Calculated properties

Calculations on WAl12 (Im-3, No. 204) with optB88-vdW (remark: doubtful) yield a DOS within ~0.4 eV of E_F of 0.323 states/eV per atom.
With HSE06, we obtain for a cadmium-for-indium substitution (Cd_In) in Pt7In (Fm-3m, No. 225) (1 out of 8) a DOS within ~0.4 eV of E_F of 0.915 states/eV per atom.
With HSEsol, we obtain for a neutral magnesium-on-silver antisite (Mg_Ag) (next to 6 Ag and 6 Ga) in MgAg5Ga6 (C2/m, No. 12) (36 atoms per supercell) a DOS within ~0.4 eV of E_F of 0.293 states/eV per atom.
With r²SCAN, we obtain for a tin-for-silicon substitution (Sn_Si) in W2Mo4C5Si (P3m1, No. 156) (1 out of 4) a DOS within ~0.4 eV of E_F of 0.380 states/eV per atom.
Calculations on an arsenic-for-tellurium substitution (As_Te) in Pd2MnTe4 (I4_1/amd, No. 141) (1 out of 16) with HSE03 yield a DOS within ~0.4 eV of E_F of 0.507 states/eV per atom, a spin polarisation near the Fermi level of -13.90 %, a total spin moment per cell of 15.99 μB and a maximum local spin moment of 4.492 μB.
Calculations on a phosphorus-for-nitrogen substitution (P_N) in Zr3GaN2 (P6_3/mmc, No. 194) (1 out of 12) with r2SCAN+SOC yield a DOS within ~0.4 eV of E_F of 0.401 states/eV per atom.
With HSE06, we obtain for the neutral yttrium vacancy (V_Y) in YFeGe2 (R-3m, No. 166) (32 atoms per supercell) (remark: not the ground state; doubtful: the run may have ended in a false, metastable or unconverged electronic or spin state) a DOS within ~0.4 eV of E_F of 0.262 states/eV per atom, a spin polarisation near the Fermi level of -14.14 %, a total spin moment per cell of 18.61 μB and a maximum local spin moment of 3.023 μB.
With HSE06, we obtain for BaIr2 (P4_332, No. 212) a DOS within ~0.4 eV of E_F of 0.502 states/eV per atom.
With HSE06, we obtain for P substituting for O (site 2 of 4) in α-Cu3V2O8 (P-1) (1 in 16) a DOS within ~0.4 eV of E_F of 0.002 states/eV per atom, a total spin moment per cell of 3 μB and a maximum local spin moment of 0.765 μB.
With mTASK, we obtain for Zr2Ni3Sn2 (R3m, No. 160) a DOS within ~0.4 eV of E_F of 0.422 states/eV per atom.
With BEEF-vdW, we obtain for Sc2PdCu (P4/mmm, No. 123) a DOS within ~0.4 eV of E_F of 0.830 states/eV per atom.
Calculations on BaPdSn3 (I4mm, No. 107) with HSE06 yield a DOS within ~0.4 eV of E_F of 0.301 states/eV per atom.
Calculations on La2AgGa10 (C2/m, No. 12) with MS1 yield a DOS within ~0.4 eV of E_F of 0.293 states/eV per atom.
With HSE06, we obtain for Ag substituting for Sn (10-fold site) in Pt2Sn3 (P63/mmc) (5.56% Ag) a DOS within ~0.4 eV of E_F of 0.273 states/eV per atom.
With r2SCAN+rVV10, we obtain for Nb substituting for Ti in HfTiSe3Te (P21/m) (1 in 4) a DOS within ~0.4 eV of E_F of 0.392 states/eV per atom.
With r²SCAN, we obtain for B2 cobalt monosilicide a DOS within ~0.4 eV of E_F of 0.493 states/eV per atom, a spin polarisation near the Fermi level of -63.47 % and a maximum local spin moment of 0.963 μB.
Calculations on a sulfur-for-oxygen substitution (S_O) in BaPtBiO6 (P312, No. 149) (1 out of 18) with HSE12s (remark: doubtful: the cells may differ in a second way, such as a distortion that only some of them made, so their differences needn't come from the stated change) yield a DOS within ~0.4 eV of E_F of 0.192 states/eV per atom.
Calculations on Fe substituting for Mo in TaMo2 (I4/mmm) (1 in 18) with HSE12s yield a DOS within ~0.4 eV of E_F of 0.415 states/eV per atom, a spin polarisation near the Fermi level of 9.10 %, a total spin moment per cell of 1.645 μB and a maximum local spin moment of 3.469 μB.
With SOGGA, we obtain for a nitrogen-for-oxygen substitution (N_O) in cubic rhenium trioxide (x_N = 4.17%) (remark: doubtful) a DOS within ~0.4 eV of E_F of 0.230 states/eV per atom.
With r2SCAN+D3(BJ)-ATM+SOC, we obtain for BaAu12 (C2/m) a DOS within ~0.4 eV of E_F of 0.246 states/eV per atom.
With PBEsol, we obtain for a nanosheet of Bi3Te4 (remark: doubtful) a DOS within ~0.4 eV of E_F of 0.414 states/eV per atom.
With PBEsol, we obtain for an iron-for-copper substitution (Fe_Cu) (next to 3 Ag and 9 Cu) in Ag3Cu2 (R-3m, No. 166) (1 out of 16) a DOS within ~0.4 eV of E_F of 0.357 states/eV per atom, a spin polarisation near the Fermi level of -20.10 %, a total spin moment per cell of 2.684 μB and a maximum local spin moment of 2.846 μB.
Calculations on a neutral uranium-on-copper antisite (U_Cu) in UCu4Al8 (I4/mmm, No. 139) (26 atoms per supercell) with r²SCAN yield a DOS within ~0.4 eV of E_F of 0.544 states/eV per atom, a spin polarisation near the Fermi level of 17.86 %, a total spin moment per cell of 6.578 μB and a maximum local spin moment of 2.417 μB.
Calculations on a neutral native germanium interstitial (Ge_i) in HfNiGe2 (P4/nmm, No. 129) (32 atoms per supercell) with PBEsol yield a DOS within ~0.4 eV of E_F of 0.561 states/eV per atom.
Calculations on a neutral Cu-on-P antisite in AgCu5P (P4/mmm) (28-atom cell) with GAM yield a DOS within ~0.4 eV of E_F of 0.308 states/eV per atom.
With r²SCAN, we obtain for a neutral O vacancy in LaCu2O4 (I41/a) (28-atom cell) a DOS within ~0.4 eV of E_F of 0.228 states/eV per atom, a spin polarisation near the Fermi level of 44.31 %, a total spin moment per cell of 4 μB and a maximum local spin moment of 0.508 μB.
Calculations on the neutral nickel vacancy (V_Ni) (next to 2 Co, 4 Ni and 6 Pt) in CoPt4Ni3 (C2/m, No. 12) (24 atoms per supercell) with HSE06 yield a DOS within ~0.4 eV of E_F of 0.317 states/eV per atom, a spin polarisation near the Fermi level of -11.81 %, a total spin moment per cell of 17.52 μB and a maximum local spin moment of 2.345 μB.
With PBEsol, we obtain for HfGaAl2 (Fmmm, No. 69) a DOS within ~0.4 eV of E_F of 0.305 states/eV per atom.
Calculations on a sheet of HfTaS2Se2 with WC yield a DOS within ~0.4 eV of E_F of 0.375 states/eV per atom.
With vdW-DF2, we obtain for Zr6CuGa2 (P-62m, No. 189) a DOS within ~0.4 eV of E_F of 1.198 states/eV per atom.
With r²SCAN, we obtain for a scandium-for-zirconium substitution (Sc_Zr) (next to 2 Nb and 6 Rh) in Zr6NbRh5 (C2/m, No. 12) (1 out of 12) a DOS within ~0.4 eV of E_F of 0.690 states/eV per atom.
With HSE06, we obtain for an oxygen-for-nitrogen substitution (O_N) (next to 6 Ta) in Ta2Nb4C3N3 (P-3m1, No. 164) (1 out of 12) a DOS within ~0.4 eV of E_F of 0.255 states/eV per atom.